Computed values

Compound; Space group; Functional; Mass loss as Cl2 in the first decomposition step [%]
KNaPbCl6; P-31c; r2SCAN+rVV10; 7.4